Calculated properties

According to r2SCAN-L, rock-salt barium selenide (Fm-3m) has a TO phonon at Γ of 107 cm⁻¹. In experiments on BaSe (Fm-3m), the zone-centre TO phonon is 100 cm⁻¹.